Simulation summary

formula; symmetry; system; expt.; method; remark; result
YRhC2; Amm2; -; -; DFT (PBEsol); doubtful; average electron speed at the Fermi level 3.534 10⁵ m/s
Sn3SSe3Te2; P3m1; -; -; HSE06+D3(BJ); doubtful: the average over energy may be far from the value at the Fermi level itself, and can even change the other way; electronic density of states near the Fermi level (within about 0.2 eV) 0.100 states/eV per atom
LiNaMoO4; I-4; -; -; r2SCAN meta-GGA; -; "ρ_calc 2.823 g/cm3; mean nearest-neighbour distance 1.879 Å; lattice parameter a 5.225 Å; c 8.180 Å; average distance from the Na site to its 4 nearest neighbors 2.331 Å"
Cl; P2_1/c; at 4.5 GPa; Cl2 (solid, Cmce) at ambient pressure: density = 2030 kg/m³ (solid at low temperature); r2SCAN+D3(BJ); -; "lattice parameter a 3.580 Å; unit-cell edge length b 3.723 Å; c 7.087 Å; ρ_calc 2.725 g/cm3; mean nearest-neighbour distance 2.019 Å; shortest Cl–neighbor distance in the first coordination shell 2.019 Å"